Simulation summary

Crystal, Symmetry, System, Theory, Remark, Result
aqueous cleavage of the Sn-O bond of Sn(CH3)(OH)2-OSn(OH)2CH3 (a cluster model of a tin-oxo resist) by HF2⁻ with NH4⁺, -, "3 more waters included explicitly, 1 mol dm⁻³ etchant with its components already associated, metal first takes up the new ligand", r²SCAN-D4/SMD//B3LYP-D4, "this method missed its lab check; the change with temperature is unreliable; the metal has fewer neighbors than in many solids, so may react far more easily than its film; the metal may hold too few waters; ωB97M-V's barriers on metals are below measured ones; forms with a further bridge, which can be much lower, were left out", log10 of the reaction rate per bond in 1/s from the Eyring equation at 80 °C with the preassociated etchant complex at 1 M 7.5
cubic boron arsenide, -, "B-site Zn, lowest-energy configuration for each charge state", r²SCAN, not checked against measurements, "relaxation volume in charge state 0 14.3 Å3; biaxial strain coefficient of the formation energy, (001) plane, tensile strain positive, charge state q = 0 -194 meV/%; strain sensitivity of the defect formation energy under [110] uniaxial tensile stress, signed minimum over orientations (q = 0) -121 meV/%; dE_f/dε for uniaxial stress ∥ [110] (ε > 0 in tension, q = 0, max. over orientations) -69 meV/%"
otherwise clean GaAs(110), -, "reaction CH3* + H* → CH4(g) (recombinative desorption) at two bonded surface atoms (Ga-CH3 and Bi-H), 1.35 nm² cell", rev-vdW-DF2//r²SCAN+rVV10, r2SCAN+rVV10 missed its lab check on barriers, activation barrier 0.81 eV; reverse barrier from the adsorbed products 1.84 eV
amorphous oxide with a metal composition of In:Ga:Zn = 3:2:1, -, "O atom (bonded to 2 In and 1 Ga; 3.22 Å from the defect) at interstitial H (charge -1; as H on metal; nearest metals In at 1.8 Å, In at 2.2 Å, Ga at 3.0 Å, Zn at 3.6 Å and In at 3.7 Å)", r²SCAN, such values missed their lab check; a learned potential made the glass; usually not the lowest form at this charge; includes a lasting rearrangement of the glass, ¹⁷O C_Q 5.24 MHz; asymmetry parameter η of the electric field gradient tensor 0.20
baddeleyite-type hafnium oxide, -, "Al_{Hf}–Zr_{Hf} complex, charge 0, spin 1/2, about C1 symmetry, nucleus: Al with 6 O at 1.85 to 2.12 Å, part of the defect, 2.12 Å from the atom with the most spin", PBEsol on HSE06 geometries, "a lower, rearranged state exists; the isotropic part lacks core polarization", a_iso(²⁷Al) -15.1 MHz; axial part b of the aluminum-27 hyperfine interaction (A∥ = A_iso + 2b) 0.47 MHz
cubic indium oxide, -, "Ga_{In}–Si_{In} complex, charge state +1, C1 symmetry", r²SCAN, -, average distance between the defect Si atom and 4 neighboring O atoms 1.690 Å; total spin magnetic moment 0 μB
Si2CN4, Aea2, interstitial P, r²SCAN with HSE06 band edges, a lower state may be missing; an unsure finite-size correction; the carriers may be the host's own; a charge may not be stable; the host's gap may be too narrow, (2−/3−) thermodynamic transition level above the valence band edge 5.00 eV; (2−/3−) thermodynamic transition level below the conduction band edge 0.77 eV
H loss from SiH2Cl2* to give SiHCl2* and H* on the Si-terminated (112) facet of tetragonal-phase WSi2 already carrying 6.4 Br adatoms per nm², -, surface cell area 1.24 nm², harmonic transition-state theory on rev-vdW-DF2, "this method missed its lab check on clean surfaces' barriers; the layer has a lower arrangement that the search missed; the barrier may be too high, as the path starts above the reactants' lowest state; the surface itself rearranges; the layer rearranges into a higher form than its reference, and a lower one may exist", "log10(reaction probability per collision from the gas) at 300 °C, site blocking by the layer ignored -15.5"
Ir(100) with adsorbed Ir(CH2CHCH)(CO)3, -, -, rev-vdW-DF2, this method missed its lab check, "ΔE_f [Ir(s), CH4(g), H2O(g), H2(g) reference] 4.77 eV"
(111) face of bare nickel, -, "ordered monolayer of the phosphonic acid C12H27O3P (R-PO(OH)2 → RPO3* + H2, R = dodecyl), coverage 3.85 molecules nm⁻², 1 per surface cell", r²SCAN+rVV10 on rev-vdW-DF2 geometries, not checked against measurements, reaction energy per molecule relative to the uncoated surface and gas-phase molecules (negative = favorable) -1.80 eV; work function of the unfunctionalized surface 5.00 eV
Al(CH3CH(CH2)CH3)2Cl/Ni2Al3(10-11) (Al-terminated), -, -, detailed balance with unit sticking on r²SCAN+rVV10//rev-vdW-DF2, the same calculation in rev-vdW-DF2 missed its lab check on binding energies, log10 k_des (s⁻¹) at 200 °C -3.5; log10 k_des (s⁻¹) at 300 °C 0.3; log10 k_des (s⁻¹) at 400 °C 2.9
amorphous Al2O3 surface carrying 7.2 × 10¹⁴ OH/cm², -, "band of the Al-O stretch of OH bonded to Al (mixed with the bend of OH bonded to Al; the 2nd highest in wavenumber of 3 such; one mode per cell), cell area 1.1 nm²", PBEsol, "not checked against measurements; one small patch, and a learned potential made the glass", infrared band strength per cell for out-of-plane polarisation 0.6 km/mol
BeSe, F-43m, "(111) surface, 20.9 Å slab, with a stepped cut in a cell of 7.31 × 7.31 Å at 60°, on one of the slab's two faces, for the Se atom 0.08 Å below the outermost atom", r²SCAN, may depend on the slab's thickness, QTAIM atomic charge -1.59 e; closest Se-Be contact 2.107 Å
α-cristobalite SiO2(101) surface with OSiMe3 and OH densities of 2.4 and 2.4 nm⁻², -, "reaction O-H* + AlMe3 → O-AlMe2* + CH4 (first ligand exchange), 1.63 nm² supercell", r²SCAN+rVV10, -, length of the newly formed Al–O bond in the product 1.71 Å
bilayer of WSiGeN4 (N-Ge-N-W-N-Si-N from the bottom) on WSiGeN4 (N-Si-N-W-N-Ge-N from the bottom) in AbBcBbA BcCaCcB stacking, -, "anion positions in capital letters, lowest atomic plane first", rev-vdW-DF2, not checked against measurements, valence band maximum with respect to the top-surface vacuum level -5.047 eV; E_CBM w.r.t. the vacuum above the top surface -3.544 eV
hexagonal zirconium diboride, #191, "AlB2 structure, under uniaxial tensile stress along [10-10]", PBEsol, not checked against measurements, nominal tensile strain at the stress maximum 11.2 %
cubic niobium, #229, "free-standing (110) slab, 1.17 nm thick,, thickness: 5 atomic layers, adsorbate: N (ordered, top side only), coverage: 6.4 atoms/nm²", r²SCAN, "magnetic here, unlike the bulk, perhaps spuriously; functionals differ widely on its moments", density of states at the Fermi energy per conductor atom 1.09 states/(eV atom)
"clean NiSi(010) (Pnma setting, b the shortest axis)", -, "surface Ni atom (bonded to 6 Si, and to Ru of the adsorbate; 1.3 Å below the adsorbate-free surface's top heavy atom) beside intact adsorbed Ru(EtCp)2, at a coverage of 0.44/nm²", r²SCAN ΔSCF on r²SCAN+rVV10 geometries, "its lab check passed, but had no case like this; the thin slab distorts; the surface is metastable, as it has a lower form; partly dissociated, with a bond stretched by over 18%", Ni 2p3/2 CLS relative to the substrate component -0.35 eV; initial-state contribution to the Ni 2p3/2 core-level shift relative to the substrate peak -0.25 eV; core-hole screening contribution to the Ni 2p3/2 BE shift relative to the substrate signal -0.10 eV
amorphous In-Zn oxide (In:Zn = 1:1), -, "O atom (bonded to 4 In at 2.09 to 2.33 Å), defect-free, quenched sample 5", LAK on r²SCAN geometries, such values missed their lab check; a learned potential made the glass, ¹⁷O C_Q -3.14 MHz
β-silicon nitride, -, "V_{Si}–H_{i} complex, overall spin moment 0 μB when the defect charge is -1, 1 μB when it is -2, metastable arrangement when it is -2", r²SCAN, one charge is never the lowest (negative U); such energies were too low in their lab check, "photon energy of vertical emission on electron capture at charge -1, if radiative 0.16 eV; Franck-Condon photoionization energy for hole release from charge -1 4.82 eV"
amorphous oxide of In and Zn in the atomic ratio 2:1, -, "O atom (bonded to 3 In and 1 Zn; 3.52 Å from the defect) at an O vacancy (charge 0; the missing O was bonded to 3 In; nearest metals In at 1.6 Å, In at 2.0 Å, In at 2.1 Å, Zn at 3.6 Å and Zn at 3.6 Å)", LAK on r²SCAN geometries, such values missed their lab check; a learned potential made the glass, ¹⁷O C_Q 3.00 MHz
am-Ga2O3, -, "O atom (bonded to 3 Ga; 3.29 Å from the defect) at an O vacancy (charge +2; the missing O was bonded to 3 Ga; nearest metals Ga at 1.6 Å, Ga at 2.1 Å, Ga at 2.2 Å, Ga at 3.1 Å and Ga at 3.3 Å)", HSE06 on r²SCAN geometries, such values missed their lab check; a learned potential made the glass; includes a lasting rearrangement of the glass, ¹⁷O C_Q 3.75 MHz
amorphous oxide of In and Ga in the atomic ratio 1:5, -, "O atom (bonded to 1 In and 2 Ga; 2.35 Å from the defect) at an O vacancy (charge 0; the missing O was bonded to 3 Ga; nearest metals Ga at 1.5 Å, Ga at 1.6 Å, Ga at 2.3 Å, In at 3.5 Å and Ga at 3.7 Å)", HSE06 on r²SCAN geometries, such values missed their lab check; a learned potential made the glass, ¹⁷O C_Q 2.81 MHz
bare bixbyite Y2O3(111), -, "etch step (*Br)2(*O)2(*OH)3YBr → the surface without it + YBr3(g) (YBr3 leaving; once the site has reacted with 3 HBr), 1.94 nm² cell", r²SCAN+rVV10, -, ZPE correction to ΔE_r to the separated products -0.03 eV